First-principles data

ordered In0.5Ga0.5AlO3 (R3)
functional: DFT (PBEsol)
electron band mass: 0.31 mₑ

Re2FeCu (Pmm2)
functional: MACE-MPA-0 (machine-learned potential)
G_VRH: 75.91 GPa
Young's modulus (Voigt–Reuss–Hill average): 207.8 GPa
ν (Hill average): 0.369
speed of sound (longitudinal, polycrystalline): 4.887 km/s
v_t (polycrystal): 2.229 km/s
Debye temperature derived from elastic moduli: 315.2 K